When a regular Si-Si bond site near the interface in model 3 of the SiO₂/Si(001) stack (1.6 Å into the Si from interface 1, total charge 0, reaction: Si-Si + H2S → Si-SH + H-Si) is calculated with r2SCAN+rVV10 + transition-state theory with a kT/h prefactor (remark: one path at one site in one model; an end point may not be fully relaxed; more than one step, with one saddle converged; not checked against measurements), the log10 kf (kf in s⁻¹, ZPE-corrected) at 125 °C is -12.5 and the log10 kf (kf in s⁻¹, ZPE-corrected) at 400 °C is -1.9.